{"formula": "Pr2LiRbS4", "sg": "#63", "xc": "HSE06 hybrid DFT", "remark": "4f levels left out", "calculated bandgap [eV]": 2.61}